Calculated properties

## ScRhPtIn (space group I-4m2, #119)
r2SCAN meta-GGA results
density of states within about 0.2 eV of the Fermi energy: 0.275 states/eV per atom
mean Fermi velocity ⟨vF⟩: 7.372 10⁵ m/s
direction-averaged Drude plasma frequency: 5.073 eV
in-plane Drude plasma frequency: 2.740 eV
Drude ħω_p (c-axis component): 7.885 eV
direction-averaged resistivity scaling figure of merit (ρ0λ): 15.42 10⁻¹⁶ Ω m²

## LaTiNiAs₂ (space group I-4m2, #119), on the lattice of SrTiNiAs2
optB86b-vdW results
density of states within about 0.2 eV of the Fermi energy: 1.024 states/eV per atom

## PtRh (space group Pmmn, #59)
DFT-LDA results
density of states within about 0.2 eV of the Fermi energy: 1.596 states/eV per atom
mean Fermi velocity ⟨vF⟩: 3.479 10⁵ m/s

## ordered Zr₀.₅Ti₀.₅MoSi₂ (space group Pm, #6)
HISS results
density of states within about 0.2 eV of the Fermi energy: 0.205 states/eV per atom

## Co2PtNi2 (space group C2/m)
r2SCAN meta-GGA results
density of states within about 0.2 eV of the Fermi energy: 0.911 states/eV per atom
spin polarization near EF: -70.26 %
max. atomic spin moment ms: 2.065 Bohr magnetons

## Ca₂Co₃Au (space group R-3m, #166), +2% biaxial strain in the (10-10) plane
r2SCAN+rVV10 results
density of states within about 0.2 eV of the Fermi energy: 0.587 states/eV per atom
spin polarization near EF: -57.41 %
max. atomic spin moment ms: 1.718 Bohr magnetons

## Ga2AlAsSb2 (space group I-4m2)
WC results
density of states within about 0.2 eV of the Fermi energy: 0.370 states/eV per atom

## Nb7Au (space group P4/mmm)
HSE12s results
density of states within about 0.2 eV of the Fermi energy: 0.711 states/eV per atom

## Zr₂Ti₃VO₂ (space group Imm2, #44), -3.6% uniaxial strain along [010]
MGGAC results
density of states within about 0.2 eV of the Fermi energy: 0.560 states/eV per atom

## tungsten diphosphide (space group C2/m, #12), +3% biaxial strain in the (100) plane, other dimensions held
r2SCAN+SOC results
density of states within about 0.2 eV of the Fermi energy: 0.285 states/eV per atom

## WPtRh (space group I4mm, #107)
vdW-DF3-opt1 results
density of states within about 0.2 eV of the Fermi energy: 0.743 states/eV per atom
mean Fermi velocity ⟨vF⟩: 5.110 10⁵ m/s

## C15 MgZn₂
r2SCAN+SOC results
density of states within about 0.2 eV of the Fermi energy: 0.208 states/eV per atom

## Sr₃CoO₆ (space group C2/m, #12), on the lattice of Ba3CoO6
DFT-LDA results
density of states within about 0.2 eV of the Fermi energy: 0.607 states/eV per atom
spin polarization near EF: -95.95 %
max. atomic spin moment ms: 1.399 Bohr magnetons

## TaNbAu (space group P4/nmm, #129)
DFT-LDA results
density of states within about 0.2 eV of the Fermi energy: 0.706 states/eV per atom

## CaCdBi (space group I4/mmm, #139)
r2SCAN meta-GGA results
density of states within about 0.2 eV of the Fermi energy: 0.223 states/eV per atom

## Ti3NiRh2 (space group P4/mmm)
DFT-LDA results
density of states within about 0.2 eV of the Fermi energy: 1.298 states/eV per atom

## niobium monohydride (space group Cccm, #66)
DFT-LDA results
density of states within about 0.2 eV of the Fermi energy: 0.280 states/eV per atom
mean Fermi velocity ⟨vF⟩: 6.437 10⁵ m/s

## TiWCu₂Ge₄ (space group P4mm, #99)
HSE06 hybrid DFT results
density of states within about 0.2 eV of the Fermi energy: 0.216 states/eV per atom

## CdSnSe2 (space group P4/mmm)
vdW-DF2 results
density of states within about 0.2 eV of the Fermi energy: 0.195 states/eV per atom
mean Fermi velocity ⟨vF⟩: 6.265 10⁵ m/s

## ReNiPdSe6 (space group P312)
r2SCAN+rVV10 results
density of states within about 0.2 eV of the Fermi energy: 0.778 states/eV per atom

## Pt₂IrZn (space group Cmmm, #65)
rSCAN results
density of states within about 0.2 eV of the Fermi energy: 0.672 states/eV per atom
mean Fermi velocity ⟨vF⟩: 5.702 10⁵ m/s

## IrCu₂Al₃ (space group Cmmm, #65)
DFT-LDA results
density of states within about 0.2 eV of the Fermi energy: 0.243 states/eV per atom

## CsCl-type LiPd (space group Pm-3m, #221), +3% biaxial strain in the (111) plane
DFT-LDA results
density of states within about 0.2 eV of the Fermi energy: 0.347 states/eV per atom
mean Fermi velocity ⟨vF⟩: 7.714 10⁵ m/s
elastic strain energy: 11.53 meV atom⁻¹
mean in-plane normal stress in the tension-positive convention: 5.160 GPa

## SrNiSi₂ (space group R3m, #160)
HSE06 hybrid DFT results
density of states within about 0.2 eV of the Fermi energy: 0.215 states/eV per atom
mean Fermi velocity ⟨vF⟩: 6.175 10⁵ m/s